## Pb4Sn3Te7 (C2/m, monoclinic), uniaxial strain ε = +1% along [100]
MACE-MPA-0 (machine-learned potential) results
atomic volume: 35 Å3/atom